| crystal | symmetry | system | method | remark | result |
|---|---|---|---|---|---|
| RbNa2MnO4 | I-4 | - | DD-r2SCANH | - | computed band gap 5.24 eV |
| WTa2S4Se2 | P-6m2 | - | r2SCAN+D3(BJ) | - | density of states within about 0.2 eV of the Fermi level 0.568 states/eV per atom |
| Al4Co3Rh | P4/mmm | - | MACE-MPA-0 (machine-learned potential) | - | lowest optical phonon at the zone centre (negative if imaginary) 106.6 cm⁻¹ |
| Au2AgSn4 | R-3m | at 4.5 GPa | PET-MAD-S 1.6 (machine-learned potential) | - | volume 22.8 Å³ per atom |
| MoKCs2Br6 | Fm-3m | - | r2SCAN+rVV10 | - | volume 36.0 Å³ per atom |
| TiPbSr2O6 | P4mm | - | DFT (PBEsol) | - | formation energy -2.47 eV per atom |
| Cu5Mn | Amm2 | - | DFT (PBEsol) | not the ground state | magnetic moment 0.60 μB per atom |
| Hf4N | Cmce | - | MACE-MPA-0 (machine-learned potential) | - | volume 18.5 Å³ per atom |
| orthorhombic yttrium chromite | - | ε = +1.6% along [100], all other strain components zero | DFT (PBEsol) | not the ground state; doubtful: the result may have an error that comes from the set-up or the analysis | electron effective mass 2.86 electron masses |
| Co4SSe2Te | C222 | - | DFT (PBEsol) | - | volume 16.4 Å³ per atom |
| Mo3TiSe6Te2 | Imm2 | at p = 2 GPa | rev-vdW-DF2 | - | volume 21.0 Å³ per atom |
| 1T-silicon ditelluride | - | uniaxial [1-100] strain of -1.2% | r2SCAN+D3(BJ) | - | mean transverse strain 0.469 % |